Calculated properties

* Li10Ca5SnSi4S20 in I222: r²SCAN+rVV10 heat of formation -1.50 eV atom⁻¹
* CsAuUSe3 in Cmcm: r²SCAN+rVV10 (remark: the magnetic order is undecided) magnetic moment per atom 0.33 μ_B/atom
* Zr2OsPd2Cd2 in I4/mmm: r2SCAN G-modulus 42 GPa, Young modulus 112 GPa
* K2CuAlAs2 in Ibam, (010) surface: HSE06, as a correction to r²SCAN+rVV10 HSE06 ionization potential 1.53 eV, hybrid-functional (HSE06) electron affinity at the most stable facet 0.05 eV
* CrZr15O7N17 (010) surface in P1: r2SCAN (remark: may be polar) specific surface energy 1.39 J/m^2
* B4As3S4 in P-3: r²SCAN+rVV10 ρ 3.33 g/cm^3, energy relative to the most stable decomposition products 16 meV/atom, E_coh 4.58 eV atom⁻¹
* BaCa2Ru2O7 in Cmc21, (100) surface: r2SCAN (remark: on (100), O next to Ca, H to O) r2SCAN dissociative adsorption energy of H2O (adjacent fragments) -1.50 eV
* Cr3O5 (110) surface in Cmcm: r2SCAN (remark: on (110), O next to Cr, H to O) r2SCAN dissociative adsorption energy of H2O (adjacent fragments) -0.97 eV